Simulation summary

r2SCAN on HSE06 geometries predicts that the Li-N pair (Li_{Mg}–N_{O}) in rock-salt MgO (charge +3, spin 1/2, about Cs symmetry, nucleus: Mg with 6 O at 2.03 to 2.42 Å, 3.23 Å from the atom with the most spin, mean of 2 alike) has a quadrupole coupling eQVzz/h of ²⁵Mg of 8.10 MHz and a net spin on the atom (in its Voronoi cell) of 0.001 electrons.
r2SCAN on HSE06 geometries gives the Mg-Zn pair (Mg_{Ga}–Zn_{Ga}) in beta-Ga2O3 (charge 0, spin 1, on the Ga site with 4 O at a mean 1.84 Å and the Ga site with 6 O at a mean 2.00 Å, about C1 symmetry, nucleus: Mg with 6 O at 2.01 to 2.13 Å, part of the defect, 2.07 Å from the atom with the most spin) (remark: the ground state is unsure) a quadrupole coupling eQVzz/h of ²⁵Mg of -3.92 MHz and a net spin on the atom (in its Voronoi cell) of -0.004 electrons.
PBEsol on HSE06 geometries gives Be on Si's site next to Mg on Si's site in 4H-SiC in P63mc (4H polytype, charge -1, spin 1/2, on the hexagonal site of Si and the hexagonal site of Si, about C1 symmetry, nucleus: Mg with 4 C at 2.06 to 2.19 Å, part of the defect, 2.17 Å from the atom with the most spin) (remark: may be spin-contaminated) a quadrupole coupling eQVzz/h of ²⁵Mg of -12.2 MHz and a net spin on the atom (in its Voronoi cell) of 0.044 electrons.
DD-PBE0 on HSE06 geometries gives the C-Mg pair (C_{O}–Mg_{Al}) in α-Al2O3 in R-3c, rhombohedral (charge 0, spin 1/2, about C1 symmetry, nucleus: Mg with 5 O at 1.94 to 2.17 Å, part of the defect, 2.44 Å from the atom with the most spin) a quadrupole coupling eQVzz/h of ²⁵Mg of 7.70 MHz and a net spin on the atom (in its Voronoi cell) of 0.029 electrons.
PBEsol on HSE06 geometries predicts that the Mg-H pair (Mg_{C}–H_{i}) in diamond (C) (charge 0, spin 1/2, about Cs symmetry, nucleus: Mg with 1 H at 1.56 Å and 10 C at 1.80 to 2.49 Å, part of the defect, 1.8 Å from the atom with the most spin) (remark: the sign means little, as η is near 1) has a quadrupole coupling eQVzz/h of ²⁵Mg of -27.9 MHz.